Calculated properties

* trigonal KMgBiI6 (space group P312), at a pressure of 3 GPa: HSE06+BSE binding energy Eb of the lowest-energy direct exciton 0.424 eV, energy of the lowest optically active exciton 3.082 eV, real part of the complex refractive index at 589 nm with excitonic effects 2.655
* orthorhombic SrCo2O3 (space group Cmmm), under +2.25% shear between [001] and [010]: HSE03 computed electronic band gap 0.0 eV
* trigonal AlGeP (space group P3m1): rSCAN harmonic mean of the directional hole effective masses 0.180 m_e, median photon energy hν for optical transitions 4.561 eV
* monoclinic MgRh6Ni (space group C2/m): DFT (LDA) maximum spin magnetic moment on a single atom 0.000 μB
* monoclinic C8H2Cl4O4 (space group C2/m): vdW-DF-cx (remark: doubtful) harmonic mean of the directional hole effective masses 4.466 m_e
* ZnO (space group P3m1), +2.4% uniaxial strain along [11-20]: DFT-r2SCAN computed minimum direct band gap 1.108 eV [experimental value: unstrained ZnO (P63mc): band gap 3.44 eV (0 K, direct)]
* cubic Co7In (space group Fm-3m), at a pressure of 2.5 GPa: DFT (LDA) D(E) averaged from about 0.2 eV below to about 0.2 eV above EF 1.594 states/eV per atom, degree of spin polarisation around EF -67.06 %, maximum spin magnetic moment on a single atom 1.464 μB
* rhombohedral CuInSn (space group R-3m): DFT-r2SCAN enthalpy of formation 0.0 eV/atom
* monoclinic InLu5N6 (space group C2/m): DFT-PBEsol average distance from the In site to its 6 nearest neighbors 2.397 Å
* orthorhombic SbInO3 (space group Pnma): vdW-DF-cx harmonic mean of the directional hole effective masses 1.923 m_e
* tetragonal Rb2CaMgSb2 (space group P-4m2), +1% strain applied along the [001] axis: DFT-HSE06 (remark: doubtful) harmonic mean of the directional hole effective masses 0.788 m_e
* tetragonal VNi (space group I41/amd): DFT-HSE06 computed electronic band gap 0.0 eV
* trigonal Co6PtGe4 (space group P3m1): DFT-PBEsol magnetization M 0.3 Bohr magnetons per atom
* TiCo6Ge6 (space group P6/mmm), -2.25% uniaxial strain along [0001], other dimensions held: PET-OMat-S (machine-learned potential) strain energy Es 8.737 meV atom⁻¹, axial stress under uniaxial loading (tensile positive) -9.763 GPa
* orthorhombic Cs3AuGe4 (space group Pmmn), biaxially strained by +2.4% in the (001) plane: HSE06@PBE computed minimum direct band gap 1.413 eV
* Rh3Ni3Ru2Al8 (space group P4mm): PET-OMat-S (machine-learned potential) Hill shear modulus 95.45 GPa, Young's modulus (Voigt–Reuss–Hill average) 243.3 GPa, total energy with respect to the P4/mmm configuration with 50% unlike-atom pairs -2.849 meV atom⁻¹, Poisson's ratio (Hill) 0.274, aggregate compressional wave velocity VP 6.519 km s⁻¹, shear sound speed (polycrystalline) 3.636 km s⁻¹
* Ti3TaNb2GeSi2 (space group Amm2): v2-sregTM computed electronic band gap 0.0 eV
* TiCr2VC2 (space group P63/mmc): PET-OMat-S (machine-learned potential) (remark: without LO-TO splitting) highest optical phonon frequency at Γ 704 cm^-1
* monoclinic C10O10Tc2 (space group C2/c): rVV10 volume 16 Å^3/atom
* rhombohedral MgSc2S4 (space group R-3m), under +3.6% shear between [11-20] and [1-100]: HSE06+D3(BJ) average electron effective mass 1.51 m_e
* monoclinic YMn3Ga9 (space group C2/m): DFT-r2SCAN (remark: doubtful) enthalpy of formation -0.2 eV/atom
* rhombohedral CrRuIrGa (space group R3m), +1% strain applied along the [1-100] axis: DFT-r2SCAN magnetization M 0.0 Bohr magnetons per atom
* rhombohedral InAl6P7 (space group R3m), -2% strain applied along the [11-20] axis: DFT-HSE06 a 3.909 Å, c lattice constant 67.36 Å, crystallographic density Dx 2.796 g cm⁻³, nearest-neighbor distance averaged over all atoms 2.373 Å, shortest Al–neighbor distance in the first coordination shell 2.350 Å, maximum distance from Al to its first-shell neighbors 2.385 Å
* cubic Cs6TeSO8F2 (space group F-43m), biaxially strained by +1.5% in the (111) plane: DFT-r2SCAN average electron effective mass 0.89 m_e
* monoclinic Ag2Al2STe3 (space group Pc), P1 chemical order, 42% hetero-pairs: DFT (LDA) (remark: doubtful: it includes the strain energy of another functional's geometry) energy relative to the ordered C2 structure 11.10 meV atom⁻¹
* rhombohedral KAg2AsCl6 (space group R-3): DFT (LDA) (remark: doubtful: it includes the strain energy of another functional's geometry) enthalpy of formation -1.0 eV/atom
* monoclinic C2N2O6S2 (space group C2/c), at a pressure of 3 GPa: PET-OMat-S+D3(BJ) (machine-learned potential) lowest zone-center optical phonon frequency (negative if imaginary) 64.54 cm^-1
* orthorhombic Ir3Co4 (space group Immm), at a pressure of 9 GPa: DFT (LDA) magnetization M 0.3 Bohr magnetons per atom
* FeCoPtAu5 (space group Pmm2): WC D(E) averaged from about 0.2 eV below to about 0.2 eV above EF 0.601 states/eV per atom, degree of spin polarisation around EF -55.31 %, maximum spin magnetic moment on a single atom 3.038 μB
* rhombohedral Sb4MnSe8 (space group R-3m), biaxially strained by +2.4% in the (0001) plane: PBEsol+SOC D(E) averaged from about 0.4 eV below to about 0.4 eV above EF 0.419 states/eV per atom, maximum spin magnetic moment on a single atom 3.741 μB, max. abs. orbital moment on a single atom 0.029 μB
* Ga5AlP2As4 (space group Pmm2): PET-MAD-S 1.6 (machine-learned potential) volume 22 Å^3/atom
* orthorhombic TlTaF8 (space group Amm2): DFT-HSE06 computed electronic band gap 3.3 eV